## Si at the Σ11 (113) symmetric tilt boundary about [1-10] in fcc Cu, solute in place of Cu, solute density per area 1.18 nm⁻²
r2SCAN results
shortest Si-Cu contact: 2.36 Å
QTAIM (Bader) atomic charge of the Si solute: 0.13 e
GB expansion along the plane normal, referenced to the clean GB: 0.02 Å